Simulation summary

orthorhombic Hf2FeSi (Cmcm, orthorhombic) was studied in HSE06, where its net spin moment equals 0.21 Bohr magnetons per atom.
Within TM, trigonal Ir3Ni2Cu (P3m1, trigonal) (remark: doubtful: it includes the strain energy of another functional's geometry) is found to have a ΔHf of 0.11 eV per atom.
Within MACE-MPA-0 (machine-learned potential), Li5PO5 (C2/m) is found to have a modulus of rigidity (Hill average) of 80.23 GPa, an isotropic Young's modulus in the Voigt–Reuss–Hill (VRH) scheme of 189.1 GPa, a Poisson's ratio (Voigt–Reuss–Hill average) of 0.179, a speed of sound (longitudinal, polycrystalline) of 8.888 km s⁻¹, a vt (polycrystal) of 5.560 km s⁻¹ and a Debye characteristic temperature from elastic data of 894.4 K.
Within HSE06, monoclinic TaMoCr2C2 (Pm, monoclinic) is found to have a calculated band gap of 0.00 eV.